{"formula": "layered LiRhO2", "xc": "r²SCAN", "E_f [eV per atom]": -1.43}
{"formula": "Ca5 Cu6 O12", "sg": "#13", "xc": "r²SCAN+U", "E_f [eV per atom]": -1.88}
{"formula": "α-GdB3O6", "xc": "r²SCAN", "E_f [eV per atom]": -2.94}
{"formula": "Ag2 Cd1 S3 Si1 Te1", "sg": "#8", "xc": "r²SCAN", "E_f [eV per atom]": -0.46}
{"formula": "Ca3 Mg4 O24 Si8 Sr1", "sg": "#3", "xc": "r²SCAN", "E_f [eV per atom]": -3.19}
{"formula": "Ca1 N2 Zr1", "sg": "#166", "xc": "r²SCAN", "E_f [eV per atom]": -1.77}
{"formula": "CeO", "sg": "Fm-3m", "xc": "r²SCAN", "E_f [eV per atom]": -3.08}
{"formula": "Co2 Mn3", "sg": "#213", "xc": "r²SCAN", "E_f [eV per atom]": -0.03}
{"formula": "In1 Pt2 Y1", "sg": "#194", "xc": "r²SCAN+rVV10", "E_f [eV per atom]": -1.06}
{"formula": "Mn3FeS6", "sg": "R-3", "xc": "r²SCAN", "E_f [eV per atom]": -0.80}
{"formula": "MgVO3", "sg": "Cmcm", "xc": "r²SCAN+U+rVV10", "E_f [eV per atom]": -2.72}
{"formula": "Ni3Fe2(SeO3)6·2H2O", "sg": "#2", "xc": "r²SCAN+U+rVV10", "E_f [eV per atom]": -1.13}
{"formula": "LaAs5O9", "sg": "Cm", "xc": "r²SCAN+rVV10", "E_f [eV per atom]": -1.51}
{"formula": "layered α-LiAlO2", "xc": "r²SCAN", "E_f [eV per atom]": -2.97, "lab value": "LiAlO2 (γ, P41212): formation enthalpy -1188.7 kJ/mol (298.15 K, solution calorimetry)"}
{"formula": "Bi2 Cs2 Zr1", "sg": "#72", "xc": "r²SCAN", "E_f [eV per atom]": -0.55}
{"formula": "realgar (As4S4)", "sg": "P21/c", "xc": "r²SCAN+rVV10", "E_f [eV per atom]": -0.14, "lab value": "formation enthalpy -33.533 kcal/mol (realgar, 298 K)"}
{"formula": "Sm2FeGe4", "sg": "Amm2", "xc": "r²SCAN", "E_f [eV per atom]": -0.61}
{"formula": "Hf2(CN2)N2", "sg": "P-3m1", "xc": "r²SCAN+rVV10", "E_f [eV per atom]": -1.34}
{"formula": "Cr2GaC MAX phase", "sg": "P63/mmc", "case": "no spin", "xc": "r²SCAN", "E_f [eV per atom]": -0.02}
{"formula": "beta-MgMoO4", "sg": "#12", "xc": "r²SCAN+U", "E_f [eV per atom]": -2.40, "lab value": "formation enthalpy -329.9 kcal/mol (298 K)"}
{"formula": "Sr4Zn", "sg": "I4/mmm", "xc": "r²SCAN", "E_f [eV per atom]": -0.06}
{"formula": "Cu2HgSnTe3Se", "sg": "Cm", "xc": "HSEsol", "E_f [eV per atom]": -0.28}
{"formula": "MnRuAs4", "sg": "P2/m", "xc": "r²SCAN", "E_f [eV per atom]": -0.33}
{"formula": "V2F7", "sg": "C2/c", "xc": "r²SCAN+U", "E_f [eV per atom]": -3.07}
{"formula": "Ca1 Co1 F5", "sg": "#15", "xc": "r²SCAN+U", "E_f [eV per atom]": -3.06}
{"formula": "Al2 O5 V1", "sg": "#15", "xc": "r²SCANh", "E_f [eV per atom]": -3.07}
{"formula": "Ag1 Sn3 Zr5", "sg": "#193", "xc": "r²SCAN", "E_f [eV per atom]": -0.55}
{"formula": "NaCl-type DyP", "xc": "r²SCAN", "E_f [eV per atom]": -1.88}
{"formula": "O1 Sr3 Te2", "sg": "#15", "xc": "r²SCAN", "E_f [eV per atom]": -2.31}
{"formula": "cubic K3Sb", "sg": "#225", "xc": "r²SCAN", "E_f [eV per atom]": -0.54, "lab value": "K3Sb (hexagonal DO18, P63/mmc): formation enthalpy -188 kJ/mol, or -0.487 eV/atom (298 K)"}
{"formula": "Ruddlesden-Popper Sr4Fe3O10", "xc": "r²SCAN", "E_f [eV per atom]": -2.39}
{"formula": "Al1 As1 Ga2 S1 Se2", "sg": "#8", "xc": "r²SCAN+rVV10", "E_f [eV per atom]": -0.72}